cubic Y₂O₃, point defect Co(Y), on the Y site with 6 O neighbours at a mean 2.28 Å, net spin 4 μB at charge 0 and 3 μB at charge -1 | HISS (remark: such values missed their lab check) | emission linewidth at 0 K for electron capture by the 0 charge state 0.64 eV
4H-SiC (space group P6₃mc), (Sc(Si) + Vac(C)) complex, on the hexagonal site of C and the quasi-cubic site of Si, net spin 1 μB at charge 0 and 0 μB at charge -1 | HSE06 (remark: the spin is unsure; such values missed their lab check) | emission linewidth at 0 K for electron capture by the 0 charge state 0.36 eV | emission linewidth at 0 K for hole capture by the -1 charge state 0.39 eV
wurtzite AlN, (Zn(Al) + Vac(Al)) complex, net spin 3 μB at charge -1 and 2 μB at charge -2 | r2SCAN (remark: the spin is unsure; the pair isn't bound at some charges; such values missed their lab check) | emission linewidth at 0 K for electron capture by the -1 charge state 0.47 eV | emission linewidth at 0 K for hole capture by the -2 charge state 0.47 eV
hexagonal GaN, (Fe(Ga) + Nᵢ) complex, net spin 4 μB at charge +2 and 3 μB at charge +1 | DD-r2SCAN (remark: may be a broken-symmetry spin state; such values missed their lab check) | emission linewidth at 0 K for electron capture by the +2 charge state 0.49 eV
diamond (C), point defect Mg(C), net spin 3 μB at charge +1 and 2 μB at charge 0 | HSE06 (remark: such values missed their lab check) | emission linewidth at 0 K for electron capture by the +1 charge state 0.27 eV | emission linewidth at 0 K for hole capture by the 0 charge state 0.27 eV
bixbyite In2O3 (space group Ia-3), Te on O's site, net spin 1 μB at charge +1 and 0 μB at charge 0 | HISS (remark: one charge is never the lowest (negative U); the host also self-traps holes; such values missed their lab check) | emission linewidth at 0 K for hole capture by the 0 charge state 0.38 eV
cubic GaAs, (As(Ga) + Vac(Ga)) complex, net spin 0 μB at charge -1 and 1 μB at charge -2 | HSE06 (remark: such values missed their lab check) | emission linewidth at 0 K for hole capture by the -2 charge state 0.13 eV
tetragonal rutile SnO₂, point defect S(O), net spin 1 μB at charge +5 and 0 μB at charge +4 | HSE06 (remark: one charge is never the lowest (negative U); the same atoms are lower as another defect; it has rearranged away from the named sites; an unsure charge correction; such values missed their lab check) | emission linewidth at 0 K for electron capture by the +5 charge state 0.43 eV